DFT results

DFT-PBEsol predicts that N replacing O (site 1 of 3) in lead zirconium titanium oxide Pb2ZrTiO6 (I4mm) (doped with 16.7% nitrogen) has a change in average atomic volume of 1.574 %. SevenNet-0 (machine-learned potential) gives Ta2WSi6 (C222) an incompressibility of 194 GPa. vdW-DF-cx predicts that the (001) surface of α-cristobalite SiO2 (P41212) (7.1 Å film) (remark: doubtful: it includes the strain energy of another functional's geometry) has a specific surface energy of 2.06 J m-2. In the lab, SiO2 (phase not stated) shows a mean surface energy of 0.3 J/m². DFT-PBE predicts that B substituting for Si in beta-Si3N4 (P63/m) (1 in 12) (remark: doubtful: it includes the strain energy of another functional's geometry) has a substitution energy of 2.53 eV.